DFT results

gas-phase reaction Al(iBu)3 → AlH(iBu)2 + Me2C=CH2
functional: PBE0-D3(BJ)
transition-state imaginary wavenumber (magnitude): 594 cm^-1
d(C-H) of the breaking bond in the transition state: 1.758 Å
d(Al-C) of the breaking bond in the transition state: 2.116 Å
transition-state Al-H bond length (bond being formed): 1.667 Å

the reaction MoO* → Mo* + O* on Mo/N-terminated β-Mo2N(001)
functional: rev-vdW-DF2
remark: the saddle has no imaginary mode on a rigid slab
Mo–O distance in the transition state, breaking bond: 3.21 Å
q_Bader(ads) at the TS: -0.94 e
zero-point energy correction to the forward activation energy: -0.02 eV

amorphous oxide with a metal composition of In:Ga:Zn = 2:3:1, Ga atom (bonded to 4 O; 3.01 Å from the defect) at an O vacancy holding two H (charge +2; as one H on metal and a hydroxyl; the missing O was bonded to 2 In, 1 Ga and 1 Zn; nearest metals Ga at 1.8 Å, In at 2.2 Å, Zn at 2.5 Å, In at 2.5 Å and In at 3.6 Å)
functional: LAK on r²SCAN geometries
remark: such values missed their lab check; a learned potential made the glass; the sign means little, as η is near 1
⁷¹Ga NMR quadrupolar coupling parameter C_Q: 10.9 MHz

gas-phase dissociative ionization e⁻ + TaMeCl2 → TaMeCl⁺ + Cl + 2 e⁻
functional: CCSD(T)//ωB97X-D3(BJ)
remark: not checked against measurements; a ground state's spin is unsure
thermochemical threshold at 0 K: 12.15 eV

ruthenium (10-11) surface with adsorbed SiH, surface cell area 0.93 nm²
functional: optB88-vdW//rev-vdW-DF2
E_f per adsorbate at 1.1 nm⁻² (average, referenced to SiH4(g) and H2(g)): -2.24 eV
E_f per adsorbate at 4.3 nm⁻² (average, referenced to SiH4(g) and H2(g)): -2.18 eV
E_f per adsorbate at 7.6 nm⁻² (average, referenced to SiH4(g) and H2(g)): -2.06 eV
E_f per adsorbate at 8.6 nm⁻² (average, referenced to SiH4(g) and H2(g)): -1.95 eV
E_f per adsorbate at 9.7 nm⁻² (average, referenced to SiH4(g) and H2(g)): -1.90 eV
E_f per adsorbate at 11.9 nm⁻² (average, referenced to SiH4(g) and H2(g)): -1.70 eV

diamond (C), substitutional Br (Br_C), q = +1
functional: PBEsol
remark: from a small supercell, whose images affect the defect strongly; the force constants are rough
smallest eigenvalue of the on-site force-constant matrix of Br: 25.2 eV/Å²
middle eigenvalue of the on-site force-constant matrix of Br: 35.5 eV/Å²
on-site IFC of Br (stiffest axis): 35.5 eV/Å²

amorphous InGaZnO4 (cooled at 3 K/ps), H atom (neighbours In at 1.84 Å (which has 3 O), In at 1.96 Å (5 O); nearest O at 2.65 and 2.68 Å) at an O vacancy holding two H (charge +2; as one H on metal and a hydroxyl; the missing O was bonded to 2 In and 1 Zn; nearest metals In at 2.1 Å, Zn at 2.1 Å, In at 2.2 Å, Ga at 2.9 Å and Zn at 3.4 Å)
functional: HSE06 on r²SCAN geometries
remark: such values missed their lab check, which had only other elements; a learned potential made the glass
²H C_Q: 0.062 MHz
quadrupolar asymmetry parameter ηQ: 0.22

gaseous GeI2⁺, doublet, cation of: diiodogermylene
functional: ωB97X-D3(BJ)
mode 1 harmonic frequency (3 modes sorted low to high): 72 cm^-1
mode 2 harmonic frequency (3 modes sorted low to high): 239 cm^-1
mode 3 harmonic frequency (3 modes sorted low to high): 318 cm^-1

splitting of surface-bound TiCl3 into adsorbed TiCl2 and one chlorine adatom on the silicon-terminated (111) face of C54-structure TiSi2 precovered with 13.2 extra silicon atoms per square nanometer, surface cell area 1.36 nm²
functional: harmonic transition-state theory on RPBE//rev-vdW-DF2
remark: the search may have missed a lower arrangement of the layer
log10 k_fwd (s⁻¹) at 200 °C: -0.6
log10 k_fwd (s⁻¹) at 300 °C: 1.6
log10 k_fwd (s⁻¹) at 400 °C: 3.2

Pt2Al3 (space group P-3m1)
functional: RPBE
remark: not checked against measurements
Schottky disorder energy per formula unit, well-separated vacancies: 7.19 eV
energy to form two complementary antisites, unbound and far apart: 4.04 eV
Pt Frenkel defect formation energy per pair, non-interacting limit: 2.77 eV
Al Frenkel defect formation energy per pair, non-interacting limit: 2.82 eV

gas-phase reaction SiBr2Cl2 → SiBr2Cl + Cl
functional: rev-vdW-DF2//PBE0-D3(BJ)
remark: not checked against measurements
reaction enthalpy ΔrH at T = 298 K: 422.4 kJ mol⁻¹

Si dangling bond (backed by three Si) with added F near the interface of SiO2 on Si(001) (model 3), depth in Si = 0.9 Å, relative to interface 2
functional: HSE06
remark: one site in one model; the site was built around H, so may be tight; a lower structure may be missing; not checked against measurements
defect passivation energy with chemical potentials set by F2 molecules (Fermi energy at Si midgap, negative if exothermic): -4.72 eV
E(products) − E(reactants) for passivation by HF yielding 1/2 H2, with εF at silicon midgap: -1.81 eV

the gas-phase reaction HfCpCl3 + cyclo[OSiH2OSiH2] → Hf(OSiH2OSiH2(cyclo[CHCHCHCHCH]))Cl3, second reactant: a molecular model of a siloxane ring of two Si; surface modeled: silica
functional: ωB97X-D3(BJ)
ΔSr(T = 298 K, P = 1 bar): -151.3 J/(mol K)
reaction zero-point energy change ΔE_ZPE: 0.1 kJ mol⁻¹

a 2-atom Cu cluster on hydroxylated α-Al2O3(0001), with 15.3 bridging OH per nm², lowest form found, unreacted with the surface
functional: HSE06+D3(BJ)//r²SCAN+rVV10
remark: the same calculation in r2SCAN+rVV10 missed its lab check
binding energy per atom relative to isolated adatoms (positive = bound): 0.86 eV
detachment energy of one atom to an isolated adatom: 1.73 eV
average binding energy per atom of the supported cluster, free-atom reference (positive = bound): 1.67 eV

α-quartz SiO2 (space group P3221), As on Si's site next to a vacancy of O, charge 0, spin 1/2, about C1 symmetry, nucleus: O with 2 Si at 1.62 to 1.63 Å, 1.63 Å from the atom with the most spin
functional: HSE06
p-projected spin magnetization within the atom's PAW sphere: 0.024 electrons

half-Heusler MgNiSb
functional: r²SCAN + SOC
remark: not checked against measurements
λe-ph: 0.280
transport lambda from the Eliashberg transport spectral function, 2∫α²_trF(ω)/ω dω: 0.267
Allen-Dynes logarithmic average phonon frequency: 17.4 meV